crystal & symmetry & system & functional & remark & result \\
\hline
c-silicon & - & substitutional Sn paired with interstitial Cu, charge 0, spin 1/2, about C2v symmetry, nucleus: Cu with 9 Si at 2.44 to 2.79 Å and 1 Sn at 2.77 Å, part of the defect and with the most spin & HSE06 & probably depends on the cell's size & ∫(ρ↑ − ρ↓) dV over the atom's Voronoi cell 0.102 electrons; atomic s spin population ρs (PAW sphere) 0.050 electrons; l = 1 component of the spin population in the atom's PAW sphere 0.003 electrons; d-orbital spin population in the atom's PAW sphere -0.008 electrons \\
4H-SiC & P63mc & Ti on Si's site next to interstitial O, 4H polytype, charge -1, spin 1/2, on the quasi-cubic site of Si, about Cs symmetry, nucleus: C with 4 Si at 1.87 to 1.89 Å, 3.5 Å from the atom with the most spin, mean of 2 alike & r2SCAN on HSE06 geometries & this charge is never the stable one; sensitive to the k-mesh & ∫(ρ↑ − ρ↓) dV over the atom's Voronoi cell 0.019 electrons \\
monoclinic HfO2 & P21/c & S on O's site next to Ti on Hf's site, charge -2, spin 1, on the O site with 3 Hf at a mean 2.08 Å, about C1 symmetry, nucleus: Hf with 6 O at 2.05 to 2.32 Å and 1 S at 2.36 Å, 4.42 Å from the atom with the most spin & DD-PBE0 on HSE06 geometries & - & ∫(ρ↑ − ρ↓) dV over the atom's Voronoi cell 0.015 electrons \\
ordered Hf0.5Zr0.5O2 & No. 7 & F-on-O substitution paired with a Ta-on-Hf substitution, polar orthorhombic phase, Hf and Zr in alternate (001) planes, charge -1, spin 1/2, on the O site with 2 Hf and 2 Zr at a mean 2.19 Å, about C1 symmetry, nucleus: Zr with 7 O at 2.04 to 2.31 Å, 3.17 Å from the atom with the most spin & PBEsol on HSE06 geometries & this charge is never the stable one & ∫(ρ↑ − ρ↓) dV over the atom's Voronoi cell 0.117 electrons \\
wurtzite gallium nitride & No. 186 & Li-on-Ga substitution paired with a Mn-on-Ga substitution, charge -2, spin 2, about Cs symmetry, nucleus: Mn with 4 N at 1.85 to 2.04 Å, part of the defect and with the most spin & PBEsol on HSE06 geometries & - & ∫(ρ↑ − ρ↓) dV over the atom's Voronoi cell 3.569 electrons \\
zinc-blende gallium arsenide & No. 216 & Se-on-As substitution paired with a Ga vacancy, charge 0, spin 1, about Cs symmetry, nucleus: Se with 3 Ga at 2.47 to 2.48 Å, part of the defect, 3.89 Å from the atom with the most spin & HSE06 & the ground state is unsure & ∫(ρ↑ − ρ↓) dV over the atom's Voronoi cell 0.015 electrons; l = 1 component of the spin population in the atom's PAW sphere 0.008 electrons; d-orbital spin population in the atom's PAW sphere 0.001 electrons \\
orthorhombic disilicon dinitride oxide & No. 36 & Co-on-Si substitution, charge -1, spin 2, about C1 symmetry, nucleus: Si with 1 O at 1.63 Å and 3 N at 1.68 to 1.74 Å, 2.96 Å from the atom with the most spin & DD-PBE0 on HSE06 geometries & - & ∫(ρ↑ − ρ↓) dV over the atom's Voronoi cell 0.013 electrons \\